DFT results

## amorphous HfO2 surface bearing 6.7 OH groups per nm², reaction O-H* + Hf(NMe2)4 → O-Hf(NMe2)3* + HNMe2 (Hf(NMe2)4 = tetrakis(dimethylamido)hafnium) at a full inhibitor layer of phenylphosphonic acid (bound by PhPO3H2 + OH* → PC6H5O3* + H* + H2O; 3.3 per nm²), less one molecule per cell,, in-plane cell area 1.19 nm²
r2SCAN+rVV10 results
remark: one patch of a glass that a learned potential made
Bader charge on the reacting O atom in the transition state: -1.32 e
Bader charge on the reacting H atom in the transition state: 0.57 e
Bader charge on the reacting Hf atom in the transition state: 2.48 e
Bader charge on the reacting N atom in the transition state: -1.27 e